Q: What does r²SCAN with HSE06 band edges give for indium on top of indium arsenide (001) (remark: this method failed a lab check: a barrier's change between two contacts on one III–V crystal; this method failed a lab check: a barrier's change between two nitrides or other such compounds on Si or Ge)?
A: The n-type SBH is -0.28 eV and the p-type SBH is 0.53 eV.

Task: estimate the r²SCAN+rVV10 result for P-1 Bi<sub>4</sub>O<sub>7</sub>(010) grown on P-3m1 CaMg<sub>2</sub>Sb<sub>2</sub>(0001).
Answer: work of separation 1.34 J m⁻², shortest interatomic distance across the interface 1.94 Å and interface dipole -0.48 eV

Task: estimate the r²SCAN+rVV10 result for P63/mmc InSe(0001) on I4/mmm Ba2PbO4(112).
Answer: work of separation 0.27 J m⁻², shortest interatomic distance across the interface 2.93 Å and interface dipole 0.35 eV

Task: estimate the r²SCAN+rVV10 result for Pm-3m Cu3Au(111) on Pmc21 AlGaN2(010) [wurtzite (10-10)].
Answer: shortest interatomic distance across the interface 2.02 Å and interface dipole 0.33 eV

Task: estimate the HSE result for Pt in place of Co at the interface of CoSi2(001) on Si0.5Ge0.5(001) (1.62×10¹⁴ per cm²) (remark: an idealized interface; the same calculation in r2SCAN failed its lab check).
Answer: change in n-type Schottky barrier height (doped − undoped) -0.15 eV

Q: What does r²SCAN+rVV10 with HSE06 band edges give for P6<sub>3</sub>/mmc tungsten diselenide (0001) deposited on P-3m1 zirconium diselenide (0001)?
A: The valence band offset (film relative to the substrate) is 0.58 eV and the conduction band offset (film relative to the substrate) is 1.15 eV.

Q: What does r²SCAN with HSE06 band edges give for HfRh on top of diamond(110) (remark: this method failed its lab check)?
A: The n-type SBH is 4.35 eV and the p-type SBH is 0.95 eV.

Task: estimate the r²SCAN+rVV10 result for F-43m aluminum antimonide (100) deposited on P-4m2 CdZnTe<sub>2</sub>(001) [zincblende (100)], lattice match 4 (remark: not checked against measurements).
Answer: valence band offset (film relative to the substrate) 0.00 eV and conduction band offset (film relative to the substrate) 0.13 eV

Q: What does r²SCAN+rVV10 with dielectric-dependent hybrid r²SCAN band edges give for P-4m2 AlInAs2(001) [zincblende (100)] on F-43m InAs(100), fit 4 (remark: not checked against measurements)?
A: The valence band offset (film relative to the substrate) is -0.27 eV and the conduction band offset (film relative to the substrate) is 1.03 eV.

Q: What does r²SCAN+rVV10 give for a titanium nitride (100) contact to 1L palladium disulfide?
A: The W<sub>ad</sub> (unrelaxed) is 1.117 J m⁻², the height of the monolayer above the substrate surface is 2.66 Å, the contact work function is 2.873 eV and the E<sub>vac</sub>(with sheet) − E<sub>vac</sub>(without sheet) is 1.523 eV.

Q: What does r²SCAN+rVV10 give for a titanium ditelluride contact to 1L zirconium diselenide?
A: The W<sub>ad</sub> (unrelaxed) is 0.324 J m⁻², the height of the monolayer above the substrate surface is 3.19 Å, the contact work function is 5.040 eV and the E<sub>vac</sub>(with sheet) − E<sub>vac</sub>(without sheet) is 0.201 eV.

Task: estimate the r²SCAN+rVV10 result for P4<sub>1</sub>2<sub>1</sub>2 silica(101) grown on 1L molybdenum disulfide (remark: an idealized interface; this method failed its lab check).
Answer: clamped-ion interfacial 1/C 1.2 m²/F and EOT adder in the frozen-ion approximation 0.4 Å

Task: estimate the r²SCAN+rVV10 result for I4/mcm Mo<sub>5</sub>Ge<sub>3</sub>(110) grown on Aea2 Si<sub>2</sub>CN<sub>4</sub>(100) (remark: this method failed a lab check: work of separation).
Answer: work of separation 2.27 J m⁻²

Task: estimate the r²SCAN+rVV10 result for P6<sub>3</sub>/mmc terbium(10-10) grown on P2<sub>1</sub>/m titanium trisulfide (001) (remark: this method failed a lab check: work of separation).
Answer: work of separation 3.55 J m⁻²

Q: What does r²SCAN+rVV10 give for silver(111) bonded to platinum silicide (210)?
A: The work of separation is 2.10 J m⁻², the adhesion energy W<sub>ad</sub> (capped at twice the metal's surface energy) is 2.10 J m⁻², the contact angle θ is 46 degrees and the interfacial spacing d is 1.96 Å.

Task: estimate the r²SCAN+rVV10 result for P6<sub>3</sub>/mmc Zr<sub>2</sub>InN(0001) grown on P6<sub>3</sub>mc Al<sub>4</sub>SiC<sub>4</sub>(10-10).
Answer: shortest interatomic distance across the interface 2.38 Å and interface dipole 1.28 eV

Task: estimate the r²SCAN+rVV10 result for Amm2 barium titanate (100) grown on Cmc2<sub>1</sub> strontium bismuth tantalate (100).
Answer: shortest interatomic distance across the interface 1.98 Å

Q: What does r²SCAN+rVV10 give for F-43m cadmium telluride (100) grown on P2<sub>1</sub>/c hafnium oxide (11-1)?
A: The work of separation is 0.47 J m⁻², the shortest interatomic distance across the interface is 2.33 Å and the interface dipole is 0.50 eV.

Q: What does r²SCAN+rVV10 with HSE06 band edges give for P4/mmm TaRu(110) on Fdd2 PtF4(110) (remark: this method failed a lab check: a barrier's change between two metals on one substrate)?
A: The n-type SBH is 1.97 eV and the p-type SBH is 1.33 eV.

Q: What does r²SCAN+rVV10 give for P4<sub>2</sub>/n Zr<sub>3</sub>Si(100) grown on P6<sub>3</sub>mc molybdenum mononitride (10-10)?
A: The work of separation is 3.96 J m⁻², the shortest interatomic distance across the interface is 2.12 Å and the contact potential across the interface is -0.91 eV.

Task: estimate the r²SCAN+rVV10 with HSE06 band edges result for P31c silicon nitride (10-10) deposited on Pnma yttrium chromite (001).
Answer: valence band offset (film relative to the substrate) 1.14 eV and conduction band offset (film relative to the substrate) 2.85 eV

Q: What does r²SCAN give for Hf<sub>3</sub>Si<sub>2</sub> on top of silicon(111), with Er segregation?
A: The interfacial energy σ is 0.50 J m⁻².

Q: What does r²SCAN give for ScPd<sub>2</sub>Ga on top of germanium(111)?
A: The interfacial energy σ is 0.18 J m⁻².

Task: estimate the r²SCAN with HSE06 band edges result for palladium monosilicide on top of silicon(110), with Se segregation (remark: this method failed its lab check).
Answer: n-type SBH 0.36 eV and p-type SBH 0.76 eV